Computed values

Task: estimate the DFT-PBEsol result for a slab cut parallel to the (100) plane of MnAu3 (about 8 Å thick, with palladium in place of the outermost gold).
Answer: average nearest-neighbor distance ⟨dNN⟩ 2.701 angstrom, vertical distance between the top and bottom atoms 5.714 angstrom and nearest-neighbour distance from a substitution site to the rest of the slab 2.634 angstrom

Q: What does PET-OMat-S (machine-learned potential) give for neutral antisite Mn on the Sb sublattice (Mn(Sb)) in LiMnSb (P4/nmm) (24-atom cell, chemical potentials of the pure elements)?
A: The formation enthalpy is 3.11 eV.

Task: estimate the DFT-PBEsol result for a Mn substitutional on Ni (Mn(Ni)) (4-fold site) in CuCo3Ni2S8 (R3m) (on 1 of 4 sublattice sites).
Answer: substitutional energy 0.15 eV

Task: estimate the DFT-PBEsol result for Sc2Mn2CSi2 (I4/mmm) (remark: without LO-TO splitting).
Answer: maximum zone-center phonon frequency (no LO-TO splitting) 659 cm⁻¹

Task: estimate the r2SCAN+D3(BJ) result for an Ir substitutional on Se (Ir(Se)) in β-indium(II) selenide (P6_3/mmc) (on 1 of 16 sublattice sites) (remark: doubtful).
Answer: substitutional energy 4.20 eV

Task: estimate the rVV10 result for MoTe2 (P-6m2).
Answer: CBM effective mass 0.59 mₑ

Task: estimate the DFT-HSE06 result for a (100)-oriented surface of CsTl2NbTe4 (I-42m) (slab thickness = 12.3 Å).
Answer: average nearest-neighbor distance ⟨dNN⟩ 2.928 angstrom, slab thickness between the outermost nuclei 11.30 angstrom and shortest interatomic distance d_min 2.582 angstrom

Task: estimate the DFT-r2SCAN result for a (10-10)-oriented surface of Ti6Bi2P (P-62m) (slab thickness = 6.3 Å).
Answer: surface energy σ 1.21 J m⁻²

Q: What does HSEsol+SOC give for Bi2Sb2S3Te3 (Pm)?
A: The computed energy band gap is 0.00 eV.

Q: What does r2SCAN+SOC give for Ca substituting for Nb in NbRh3 (Pm-3m) (12.5% Ca)?
A: The electronic density of states near the Fermi level (within about 0.4 eV) is 0.652 states/eV per atom.

Q: What does DFT-HSE06 give for a Hf substitutional on Ti (Hf(Ti)) (next to 4 Co, 6 Ti and 4 W) in Ti4WCo3 (P4/mmm) (on 1 of 16 sublattice sites)?
A: The electronic density of states near the Fermi level (within about 0.4 eV) is 0.646 states/eV per atom.

Q: What does DFT-r2SCAN give for a Ca substitutional on Hf (Ca(Hf)) in cubic trihafnium tetranitride (on 1 of 12 sublattice sites)?
A: The a-axis length is 6.730 angstrom, the average distance from the dopant site to its 8 nearest neighbors is 2.429 angstrom and the change in average atomic volume is 1.010 %.

Q: What does MS-B86bl give for the (110) surface of CsKSiH6 (F-43m) (8.6 Å film)?
A: The electron affinity (EA) is 1.54 eV.

Q: What does DFT-HSE06 give for Sn8Ge2S9Se (P1) (remark: doubtful: the k-points may have missed a band edge, or a crossing of bands)?
A: The computed maximum gap around the Fermi energy is 0.232 eV and the computed E_gap (HOMO-LUMO) is 0.232 eV.

Task: estimate the DFT-r2SCAN result for a (010)-oriented surface of Nb3As2P (Imm2) (slab thickness = 10.2 Å).
Answer: workfunction 4.67 eV

Q: What does DFT-HSE06 give for La4GaSb (C2/c)?
A: The electronic density of states near the Fermi level (within about 0.4 eV) is 0.820 states/eV per atom.